Calculated properties

Calculations on Cs2LiSbCl6 (space group Fm-3m) (at 4 GPa) with GGA-PBE yield a volume of 26 Å³ per atom.
Calculations on AuInS2 (space group P3m1) with PBE+D3(BJ) yield a lattice constant a of 4.130 Å, a lattice constant c of 6.672 Å, a density of 6.333 g/cm³ and a mean distance to the nearest neighbour of 2.468 Å.